First-principles data

| Crystal | Space group | System | Method | Remark | Result |
|---|---|---|---|---|---|
| GaMn₂Ta | Fm3̄m, No. 225 | - | DFT (PBEsol) | - | D(E) averaged from about 0.2 eV below to about 0.2 eV above E_F 0.782 states/eV per atom; Fermi velocity averaged over the Fermi surface 2.190 10⁵ m/s; spin polarization near the Fermi level -91.56 %; G_Hill 105.1 GPa; E_VRH 272.9 GPa; elastic constant C11 318.6 GPa |
| Co₅NbTi₄ | P4/mmm, No. 123 | - | WC | - | D(E) averaged from about 0.2 eV below to about 0.2 eV above E_F 0.994 states/eV per atom; spin polarization near the Fermi level 9.20 %; largest atomic spin magnetic moment 0.695 Bohr magnetons |
| L12 Co₃Pt | - | - | r2SCAN+SOC | - | D(E) averaged from about 0.2 eV below to about 0.2 eV above E_F 0.807 states/eV per atom; largest atomic spin magnetic moment 2.037 Bohr magnetons; largest magnitude of the atomic orbital moment μ_L 0.073 Bohr magnetons |
| ZrBaP₂ | P4/nmm, No. 129 | - | DFT (PBEsol) | - | D(E) averaged from about 0.2 eV below to about 0.2 eV above E_F 0.090 states/eV per atom |
| dimolybdenum nitride | I4₁/amd, No. 141 | sheared by +2.4% between the [110] and [001] axes | rMGGAC | - | D(E) averaged from about 0.2 eV below to about 0.2 eV above E_F 0.663 states/eV per atom |
| ZnAuCu₃ | C2/c, No. 15 | - | r2SCAN+SOC | - | D(E) averaged from about 0.2 eV below to about 0.2 eV above E_F 0.274 states/eV per atom |
| PdCr₂Te₆ | P3̄1m, No. 162 | - | HSE06 hybrid DFT | - | D(E) averaged from about 0.2 eV below to about 0.2 eV above E_F 0.287 states/eV per atom; spin polarization near the Fermi level 11.57 %; largest atomic spin magnetic moment 3.136 Bohr magnetons |
| 1T-Nb₂CS₂ | - | at a pressure of 0.5 GPa | HSE06+D3(BJ) | - | D(E) averaged from about 0.2 eV below to about 0.2 eV above E_F 0.233 states/eV per atom |
| Al5Sc3 | Cmmm | - | DFT (PBEsol) | - | D(E) averaged from about 0.2 eV below to about 0.2 eV above E_F 0.579 states/eV per atom; G_Hill 57.23 GPa; E_VRH 140.0 GPa; VRH Poisson's ratio 0.223; isotropic aggregate V_P 7.208 km/s; transverse elastic wave velocity in the polycrystal 4.303 km/s |
| Cr₃Ge | Fm3̄m, No. 225 | - | LDA (VWN) | - | D(E) averaged from about 0.2 eV below to about 0.2 eV above E_F 1.102 states/eV per atom; Fermi velocity averaged over the Fermi surface 2.625 10⁵ m/s; largest atomic spin magnetic moment 0.000 Bohr magnetons |
| CuNi₆Ge | P6̄m2, No. 187 | +3% axial strain along [11̄00] at fixed cross-section | N12 | - | D(E) averaged from about 0.2 eV below to about 0.2 eV above E_F 1.274 states/eV per atom; spin polarization near the Fermi level -37.61 %; largest atomic spin magnetic moment 0.209 Bohr magnetons |
| PdPt₃Ge₄ | Pm, No. 6 | - | r2SCAN meta-GGA | - | D(E) averaged from about 0.2 eV below to about 0.2 eV above E_F 0.246 states/eV per atom; G_Hill 62.08 GPa; E_VRH 164.0 GPa; VRH Poisson's ratio 0.321; isotropic aggregate V_P 4.349 km/s; transverse elastic wave velocity in the polycrystal 2.232 km/s |
| Ti₆O | P3̄1m, No. 162 | - | MGGAC | - | D(E) averaged from about 0.2 eV below to about 0.2 eV above E_F 0.616 states/eV per atom |
| Zn₂CoY₃ | P4/mmm, No. 123 | at a pressure of 2 GPa | WC | doubtful: the average over energy may be far from the value at the Fermi level itself, and can even change the other way | D(E) averaged from about 0.2 eV below to about 0.2 eV above E_F 0.764 states/eV per atom |
| Ni₃Pd₃Pt₂ | Pmmm, No. 47 | - | HSE06 hybrid DFT | - | D(E) averaged from about 0.2 eV below to about 0.2 eV above E_F 0.441 states/eV per atom; spin polarization near the Fermi level -47.99 %; largest atomic spin magnetic moment 1.375 Bohr magnetons |
| Hf2VRu | P4/mmm | on the lattice of Hf2TaRu | TM | - | D(E) averaged from about 0.2 eV below to about 0.2 eV above E_F 1.271 states/eV per atom; Fermi velocity averaged over the Fermi surface 3.167 10⁵ m/s |
| CoTiZrSi₂ | I4̄m2, No. 119 | - | r2SCAN meta-GGA | - | D(E) averaged from about 0.2 eV below to about 0.2 eV above E_F 0.570 states/eV per atom; spin polarization near the Fermi level 52.94 %; G_Hill 61.46 GPa; E_VRH 162.4 GPa; elastic constant C11 210.3 GPa; elastic constant C12 131.2 GPa |
| Sr₂CdPBi | P4/mmm, No. 123 | - | DFT (PBEsol) | - | D(E) averaged from about 0.2 eV below to about 0.2 eV above E_F 0.247 states/eV per atom |
| TiNbZn4 | F-43m | -3% biaxial strain in the (001) plane | DFT-LDA | - | D(E) averaged from about 0.2 eV below to about 0.2 eV above E_F 1.074 states/eV per atom |
| In₂Au₂Cu | P3̄m1, No. 164 | - | vdW-DF2 | - | D(E) averaged from about 0.2 eV below to about 0.2 eV above E_F 0.235 states/eV per atom |
| Pt₃CoFe₄ | P4/mmm, No. 123 | - | DFT (PBEsol) | - | D(E) averaged from about 0.2 eV below to about 0.2 eV above E_F 0.791 states/eV per atom; spin polarization near the Fermi level -51.18 %; largest atomic spin magnetic moment 2.925 Bohr magnetons |
| beta-zirconium monosilicide | - | - | r2SCAN meta-GGA | - | D(E) averaged from about 0.2 eV below to about 0.2 eV above E_F 0.256 states/eV per atom; Fermi velocity averaged over the Fermi surface 5.066 10⁵ m/s |
| GaIr₄La₂Ge₃ | P4̄m2, No. 115 | fixed La₂Ir₄GaSi₃ cell | DFT (PBEsol) | - | D(E) averaged from about 0.2 eV below to about 0.2 eV above E_F 0.593 states/eV per atom |
| Al₂MgCo₄Mn | Pmmm, No. 47 | - | r2SCAN meta-GGA | doubtful | D(E) averaged from about 0.2 eV below to about 0.2 eV above E_F 0.417 states/eV per atom; spin polarization near the Fermi level 43.45 %; largest atomic spin magnetic moment 3.163 Bohr magnetons |
| MoTaY₂CSi₂ | Cm, No. 8 | - | vdW-DF-cx | - | D(E) averaged from about 0.2 eV below to about 0.2 eV above E_F 0.408 states/eV per atom |
| Ga₂CuAg₂ | C2/m, No. 12 | - | SOGGA | - | D(E) averaged from about 0.2 eV below to about 0.2 eV above E_F 0.287 states/eV per atom |
| Ga₂V | P6₂22, No. 180 | - | HSE12 | - | D(E) averaged from about 0.2 eV below to about 0.2 eV above E_F 0.332 states/eV per atom |
| Sn₄Cu₂Ag | C2/m, No. 12 | - | HISS | - | D(E) averaged from about 0.2 eV below to about 0.2 eV above E_F 0.313 states/eV per atom |
| V2GaC | P63/mmc | +2% biaxial strain in the (0001) plane, other dimensions held | DFT (PBEsol) | - | D(E) averaged from about 0.2 eV below to about 0.2 eV above E_F 0.571 states/eV per atom; strain energy per atom 12.18 meV atom⁻¹; average in-plane stress (tensile positive) 8.138 GPa |
| L12 Rh₃V | - | +1.6% (001) biaxial strain | r2SCAN+rVV10 | doubtful: the average over energy may be far from the value at the Fermi level itself, and can even change the other way | D(E) averaged from about 0.2 eV below to about 0.2 eV above E_F 0.571 states/eV per atom |
| L12 TiCo3 | Pm-3m | - | DFT-LDA | - | D(E) averaged from about 0.2 eV below to about 0.2 eV above E_F 1.427 states/eV per atom; Fermi velocity averaged over the Fermi surface 2.371 10⁵ m/s; largest atomic spin magnetic moment 0.002 Bohr magnetons |
| CoRhMo₂ | P4/mmm, No. 123 | - | DFT (PBEsol) | doubtful: the average over energy may be far from the value at the Fermi level itself, and can even change the other way | D(E) averaged from about 0.2 eV below to about 0.2 eV above E_F 0.666 states/eV per atom |